Calculated properties

Crystal	Space group	Case	Functional	Remark	Result
Ni2CoRu	R-3m	(11-20) slab, 3.8 Å thick film	HSE06	-	density of states within about 0.2 eV of the Fermi energy 0.318 states/eV per atom; spin polarisation in the vicinity of the Fermi level -25.73 %; maximum site-projected spin moment 2.283 μB
Ag2PtMg6	P-3m1	(10-10) slab, 16.2 Å thick film	r2SCAN	doubtful: the cells may differ in a second way, such as a distortion that only some of them made, so their differences needn't come from the stated change	density of states within about 0.2 eV of the Fermi energy 0.395 states/eV per atom
SrPtZn	P4/nmm	(100) surface, 6.5 Å film	rev-vdW-DF2	-	density of states within about 0.2 eV of the Fermi energy 0.286 states/eV per atom
Ru2MoHf3	P4/mmm	(110) slab, 9.1 Å thick film	r2SCAN	-	density of states within about 0.2 eV of the Fermi energy 0.969 states/eV per atom
W4Ti3	R-3m	-	r2SCAN	-	density of states within about 0.2 eV of the Fermi energy 0.971 states/eV per atom
NiIr2	I4/mmm	-	vdW-DF-C09	-	density of states within about 0.2 eV of the Fermi energy 1.333 states/eV per atom; average Fermi velocity 3.966 10⁵ m/s
PtHfSr	P4/nmm	-	r2SCAN	-	density of states within about 0.2 eV of the Fermi energy 0.834 states/eV per atom
Au3Pt	P-6m2	(11-20) slab, 4.2 Å thick film	LDA	doubtful	density of states within about 0.2 eV of the Fermi energy 0.654 states/eV per atom